DFT results

Formula & System & Theory & Remark & ΔE_ads for the molecularly adsorbed state (negative = stable) [eV] \\
\hline
α-cristobalite SiO2(101) with a surface OCH3 density of 4.9 nm⁻² & butanethiol adsorbed, 1.63 nm² supercell & optB88-vdW//r2SCAN+rVV10 & not checked against measurements & -0.62 \\